First-principles data

According to rev-vdW-DF2//r2SCAN+rVV10, the reaction 1/2 Br2(g) → Br(surface) on Br/Au(100) with 0.7 Br atoms nm⁻² adsorbed on the originally clean surface (1.34 nm² supercell) (remark: r2SCAN+rVV10 missed its lab check) has a mean reaction energy (from zero up to this coverage) of -1.27 eV.